{"compound": "carbon interstitial near the heterointerface of an amorphous SiO₂ film on amorphous InGaZnO₄", "system": "1.4 Å into the amorphous InGaZnO4 from interface 2, bonded to 1 Ga + 2 O at charge +2, bonded to 2 O + 1 Zn at charge 0", "method": "hybrid DFT (HSE06)", "remark": "one site in one model; the glass itself may hold the carrier; includes a wider rearrangement of the stack; the defect moves or rebonds away from this site; not converged with the cell's size; this method missed its lab check; includes rebonding", "mass-weighted distortion ΔQ (+2/0) [amu^½ Å]": 20.5}
{"compound": "RhH(PF₃)₃ + H₂O → RhH₂(OH)(PF₃)₃ (gas phase, oxidative addition)", "method": "ωB97X-D3(BJ)", "Hirshfeld stockholder charge of the first reactant's rhodium atom [e]": -0.06, "reacting O-H bond distance in reactant 2 [Å]": 0.96, "MBO of the reacting O–H bond in reactant 2": 1.00, "Hirshfeld partial charge on the O atom of the second reactant [e]": -0.33}
{"compound": "w-AlN", "system": "Hf–Ti complex (Hf_Al–Ti_Al), charge -1, spin 3/2, about C1 symmetry, nucleus: N with 2 Al at 1.80 to 1.82 Å, 1 Hf at 2.02 Å and 1 Ti at 2.07 Å, 2.07 Å from the atom with the most spin", "method": "PBEsol on HSE06 geometries", "remark": "the ground state is unsure", "¹⁴N isotropic hyperfine coupling constant [MHz]": -1.35, "nitrogen-14 anisotropic hyperfine parameter (A∥ − a)/2 [MHz]": -0.72, "C_Q(¹⁴N) [MHz]": -0.72, "site spin magnetisation (Voronoi-cell integration) [electrons]": 0.109}
{"compound": "amorphous In-Ga-Zn-O (In:Ga:Zn = 1:2:1)", "system": "Zn atom (bonded to 4 O at 1.93 to 1.98 Å) (the higher in coupling of 2 such), defect-free, quenched sample 7", "method": "LAK on r2SCAN geometries", "remark": "such values missed their lab check; a learned potential made the glass", "⁶⁷Zn C_Q [MHz]": 10.8}
{"compound": "a single O adatom on monolayer MoTe2", "method": "HSE06+D3(BJ)//r2SCAN+rVV10", "remark": "not checked against measurements", "adsorption energy relative to the free atom (negative = bound) [eV]": -2.522}
{"compound": "a C dangling bond (backed by three Si) with added S near the interface of SiO2 on the polar faces of 4H-SiC", "system": "1.0 Å into the 4H-SiC from interface 2, the C face, (000-1), of 4H-SiC against SiO2", "method": "HISS", "remark": "one site in one model; the site was built around H, so may be tight; a lower structure may be missing; not checked against measurements", "passivation reaction energy (negative if exothermic) exchanging atoms with orthorhombic S8 (Fermi level at mid-gap of 4H-SiC) [eV]": 1.11, "passivation reaction energy (negative if exothermic) from H2S, releasing H2 (Fermi level at mid-gap of 4H-SiC) [eV]": 1.60}
{"compound": "oxygen interstitial near the heterointerface of an amorphous La₂O₃ film on amorphous SiO₂", "system": "5.3 Å into the amorphous La2O3 from interface 1, bonded to 3 La + 1 O at charge +2, bonded to 4 La at charge -2", "method": "hybrid DFT (HSE06)", "remark": "one site in one model; this method missed its lab check", "effective correlation energy U for defect charge q = +1 [eV]": -1.18}
{"compound": "quartz (O₂Si)", "space_group": "#154", "system": "Mg–Na complex (Mg_Si–Naᵢ), charge 0, spin 1/2, about C1 symmetry", "method": "r2SCAN on HSE06 geometries", "sum of Mg atomic spin populations [electrons]": -0.01, "sum of Na atomic spin populations [electrons]": 0.00, "sum of O atomic spin populations [electrons]": 1.01, "sum of Si atomic spin populations [electrons]": 0.00}
{"compound": "amorphous In-Ga-Zn-O (In:Ga:Zn = 1:4:1)", "system": "Ga atom (neighbours O at 1.84, 1.86 and 1.86 Å; nearest metal Ga at 2.66 Å; 1.75 Å from the defect) with the most spin in its sphere at an O vacancy with one H 3.0 Å away (charge 0; as a hydroxyl; the missing O was bonded to 1 In and 2 Ga; the metals nearest to the vacant site are Ga at 1.4 Å, In at 1.7 Å, Ga at 1.7 Å, Ga at 3.3 Å and Ga at 3.4 Å)", "method": "HSE06 on r2SCAN geometries", "remark": "not checked against measurements; a learned potential made the glass; it may ionize in a larger cell; this method's Ga and In couplings were 30 to 70% too small in two measured radicals; the isotropic part lacks core polarization", "Fermi contact term of the ⁶⁹Ga nucleus [MHz]": 1900, "⁶⁹Ga principal HFCC (smallest in magnitude) [MHz]": 1850, "intermediate-magnitude principal value of the ⁶⁹Ga hyperfine tensor [MHz]": 1851, "largest-magnitude principal value of the ⁶⁹Ga hyperfine tensor [MHz]": 1998}
{"compound": "amorphous In-Ga-Zn oxide (In:Ga:Zn = 1:3:2)", "system": "metal with a share of the trapped electrons at an O vacancy (charge 0)", "method": "LAK on r2SCAN geometries", "remark": "such values missed their lab check; a learned potential made the glass; some sites include a lasting rearrangement of the glass", "max abs(C_Q) of ⁷¹Ga for 35 sites with Ga as that atom [MHz]": 31.0, "standard deviation (1σ) of the magnitude of the ⁷¹Ga quadrupolar coupling constant C_Q over 35 sites where that atom is Ga [MHz]": 6.4, "mean ⁷¹Ga quadrupolar coupling strength C_Q (magnitude) over 32 sites bonded to 3 O [MHz]": 20.0, "mean ⁷¹Ga quadrupolar coupling strength C_Q (magnitude) over 3 sites bonded to 4 O [MHz]": 14.2}
{"compound": "cubic BAs", "space_group": "F-43m", "system": "P migration by the interstitial mechanism, path: the lowest for long-range travel, charge +1", "method": "DFT (r2SCAN)", "remark": "a rival form or path lies close; not checked against measurements", "ΔV_m (> 0 if the migration barrier rises under compression) [Å^3]": -5.2, "rate of change of the diffusion barrier with equibiaxial tensile strain in the (001) plane, lowest value over orientations [meV/%]": 20, "strain derivative of the migration barrier for biaxial strain in the (001) plane (tensile positive), maximum over orientations [meV/%]": 114, "smallest signed change in migration barrier per unit tensile strain over all orientations, uniaxial stress along [110] [meV/%]": -112, "max. dE_m/dε over orientations (uniaxial stress ∥ [110], tensile ε > 0) [meV/%]": 132}
{"compound": "one S atom on free-standing monolayer h-BN with a four-atom hole (one N and its three neighbours)", "method": "r2SCAN+rVV10", "remark": "barely checked against measurements; bonds of the sheet break open", "energy relative to an adatom on the pristine sheet, at its deepest site [eV]": -6.01}
{"compound": "anatase O₂Ti", "space_group": "#141", "system": "Sc incorporated on the Ti sublattice (Sc_Ti), charge 0, spin 1/2, about C2v symmetry, nucleus: Sc with 6 O at 2.03 to 2.24 Å, part of the defect, 2.24 Å from the atom with the most spin", "method": "r2SCAN on HSE06 geometries", "remark": "not checked against measurements; a lower, rearranged state exists", "C_Q(⁴⁵Sc) [MHz]": -12.5}
{"compound": "amorphous In-Ga-Zn-O (In:Ga:Zn = 5:1:6)", "system": "O atom (bonded to 1 In and 3 Zn; 2.63 Å from the defect) at an O vacancy with one H 2.1 Å away (charge -1; as H on metal; the missing O was bonded to 2 In and 2 Zn; the metals nearest to the vacant site are In at 1.4 Å, Zn at 2.2 Å, Zn at 2.6 Å, Zn at 2.7 Å and In at 2.7 Å)", "method": "LAK on r2SCAN geometries", "remark": "such values missed their lab check; a learned potential made the glass; the structure isn't a minimum in HSE06; it may ionize in a larger cell; metals trap two of the electrons, and in HSE06 such forms are almost never as stable as charge +1", "NQCC C_Q for ¹⁷O [MHz]": -1.27}
{"compound": "the reaction Si3H8* + F* → SiH3SiH2SiH2* + HF* on Si-terminated ZrSi2(021) (axes c < a < b)", "method": "r2SCAN+rVV10//rev-vdW-DF2", "remark": "the same calculation in rev-vdW-DF2 missed its lab check; an adsorbed state has a lower form, perhaps behind a barrier; a pose with a barely broken bond is lower; the path may rise further; a lower path, on which other bonds change too, may exist; only an estimate, as no saddle converged", "energy barrier measured from the isolated adsorbed reactants [eV]": 1.05}
{"compound": "the reaction WH2Cp2(g) + 10 H2O(g) → W(s) + 10 CO(g) + 16 H2(g)", "method": "ωB97M-V with measured sublimation enthalpies", "remark": "this method missed its lab check", "ΔH_r at 298 K [eV]": 10.94}
{"compound": "bixbyite In₂O₃", "system": "Al–Al complex (Al_In–Al_In), charge +1, spin 1/2, on the In site with 6 O at a mean 2.18 Å and the In site with 6 O at a mean 2.19 Å, about C1 symmetry, nucleus: In with 6 O at 2.11 to 2.34 Å, 2.34 Å from the atom with the most spin", "method": "PBEsol on HSE06 geometries", "¹¹⁵In nuclear quadrupole coupling constant [MHz]": 189, "site spin magnetisation (Voronoi-cell integration) [electrons]": -0.003}
{"compound": "β-Si₃N₄(0001) with 6.0 NH₂/nm² and 6.0 NH/nm²", "system": "band of the skeletal bend at C bonded to O and Ru (mixed with the skeletal bend at Ru bonded to six C and N; 2 modes per cell) at the reacting site after the step Ru(dmbd)(CO)3 → Ru(dmbd)(CO)2* + CO (dmbd = 2,3-dimethylbutadiene), 1.5 nm² cell", "method": "DFT (PBEsol)", "remark": "not checked against measurements; the product may have lower forms; less sure, as it couples to atoms that were held", "infrared band strength per cell for out-of-plane polarisation [km/mol]": 0.9}
{"compound": "AlCTa₂", "space_group": "#194", "system": "Fe diffusing by the vacancy mechanism, on Al's site, paired with a vacancy of Al", "method": "RPBE on r2SCAN geometries", "remark": "the same calculation in r2SCAN missed its lab check; diffusion in real samples may be far faster", "diffusion activation energy at the equilibrium vacancy concentration, bulk Al reference [eV]": 3.60}
{"compound": "SiH₂Cl₂* on CsCl-structured RuSi(110), Ru/Si-terminated, precovered with 14.4 Si nm⁻²", "system": "0.97 nm² cell", "method": "rev-vdW-DF2", "q_ads (Bader) [e]": -0.04, "Δφ on adsorption [eV]": -0.12, "highest unscaled harmonic adsorbate frequency ω_max [cm-1]": 2211}
{"compound": "O interstitial near the o-HfO₂(100)/a-SiO₂ interface", "system": "4.8 Å into the amorphous SiO2 from interface 1, bonded to 2 Si at charge 0, bonded to 2 Si at charge -2, Fermi level at the VBM of orthorhombic HfO2, against O2 molecules", "method": "HISS", "remark": "one site in one model; the defect moves or rebonds away from this site; its depth differs with its charge; not checked against measurements", "formation energy of the -1 charge state [eV]": 5.74, "formation energy of the -2 charge state [eV]": 8.96}
{"compound": "α-Al₂O₃", "space_group": "#167", "system": "Zn–H complex (Zn_Al–Hᵢ), charge -1, spin 1/2, about C3 symmetry, nucleus: Al with 6 O at 1.86 to 1.98 Å, 2.79 Å from the atom with the most spin, mean of 6 alike", "method": "PBEsol on HSE06 geometries", "remark": "this charge is never the stable one; the isotropic part lacks core polarization", "isotropic component of the aluminum-27 hyperfine interaction [MHz]": -3.07, "²⁷Al dipolar hyperfine coupling b (A_∥ = a_iso + 2b) [MHz]": 0.60}
{"compound": "amorphous indium-gallium oxide (1:1 In:Ga)", "system": "O atom (neighbours Ga at 2.01 Å (which has 5 O), In at 2.16 Å (5 O), In at 2.24 Å (4 O), In at 2.34 Å (6 O); 2.62 Å from the defect) at an O vacancy (charge +2; the missing O was bonded to 2 In and 1 Ga; nearest metals In at 2.3 Å, In at 2.4 Å, Ga at 3.3 Å, In at 3.4 Å and In at 3.6 Å)", "method": "LAK on r2SCAN geometries", "remark": "such values missed their lab check; a learned potential made the glass; the sign means little, as η is near 1", "NQCC C_Q for ¹⁷O [MHz]": -2.98, "electric-field-gradient (EFG) asymmetry η": 0.77}
{"compound": "the third transition state in the aqueous cleavage of the Si-Si bond of SiH(OH)2-SiH3 (a cluster model of silicon) by NH2O⁻", "system": "3 further explicit waters, etchant at 1 mol/L, associative path; at this point: H transfer", "method": "ωB97M-V/SMD//B3LYP-D4", "intrinsic atomic orbital (IAO) charge on the Si center [e]": 1.65, "IAO charge on the leaving Si [e]": -0.08}